Calculated properties

## SrMnSbO6 (P312), at 300 K
r2SCAN+U results
third-order force as a percentage of the second-order force for classical thermal displacements: 19
four-phonon scattering as a percentage of all scattering of heat-carrying phonons: 5
percentage of lattice thermal conductivity from wave-like tunnelling: 6

## K2CuTaSe4 (Fddd), at 300 K
r2SCAN+rVV10 results
third-order force as a percentage of the second-order force for classical thermal displacements: 21
four-phonon scattering as a percentage of all scattering of heat-carrying phonons: 18
percentage of lattice thermal conductivity from wave-like tunnelling: 17

## In₂FeTeSe₃ (P1), absolute temperature 600 K
r2SCAN+rVV10 results
third-order force as a percentage of the second-order force for classical thermal displacements: 29
four-phonon scattering as a percentage of all scattering of heat-carrying phonons: 20
percentage of lattice thermal conductivity from wave-like tunnelling: 6

## Zn₂SeO₃F₂ (Pnma), absolute temperature 300 K
DFT-r2SCAN results
third-order force as a percentage of the second-order force for classical thermal displacements: 16
four-phonon scattering as a percentage of all scattering of heat-carrying phonons: 6
percentage of lattice thermal conductivity from wave-like tunnelling: 15